Computed values

Cs$_{2}$Na$_{3}$TlO$_{4}$ (P2$_{1}$/c, monoclinic) by HSE06 → computed bandgap energy 2.93 eV
SrSn$_{3}$Te$_{4}$ (P4/mmm, tetragonal) by HSE06 → computed bandgap energy 0.53 eV
C$_{24}$H$_{26}$N$_{2}$O$_{14}$Zn$_{2}$ (P-1, triclinic) by HSE06 → computed bandgap energy 2.42 eV
C$_{12}$H$_{12}$B$_{2}$F$_{4}$N$_{4}$O (P2$_{1}$, monoclinic) by HSE06 → computed bandgap energy 2.87 eV